DFT results

Within r²SCAN, an In atom (bonded to 6 O at 2.09 to 2.38 Å) in InGaZnO₄ quenched into the amorphous state at 270 K ps⁻¹ (defect-free, quenched sample 6) (remark: such values missed their lab check, which had only other elements; a learned potential made the glass) is found to have a ¹¹⁵In quadrupole coupling C_Q (eQV_zz/h) of 190 MHz and a ηQ of 0.76.